DFT results

compound, space group, theory, result
hexagonal CuSrP, "P6₃/mmc, No. 194", r2SCAN+rVV10, bulk modulus 75 GPa
LiAgSiS3, C2221, HSE06 hybrid DFT, calculated band gap 3.3 eV
SrTi4(PO4)6, R-3, r2SCAN+U, density 3.11 g/cm³; energy above competing phases -17 meV/atom
monoclinic AlAsO₃, "C2/c, No. 15", r2SCAN+rVV10, calculated band gap 4.6 eV
tetragonal Al₂HgGeAs₄, "I4̄2m, No. 121", r2SCAN+rVV10, bulk modulus 72 GPa
monoclinic SnSi₂O₅, "P2₁/c, No. 14", r2SCAN meta-GGA, calculated least direct gap 3.49 eV; calculated band gap with spin-orbit coupling 3.23 eV
rhombohedral ScAuO₂, "R3̄m, No. 166", G0W0 from r2SCAN (with r2SCAN's spin-orbit coupling added), calculated least direct gap by G0W0 with spin-orbit coupling 3.15 eV; calculated excess of the least direct gap over the band gap by G0W0 with spin-orbit coupling 0.00 eV
monoclinic SnSr₃SeS₃, "Cm, No. 8", r2SCAN meta-GGA, volume 28 Å³ per atom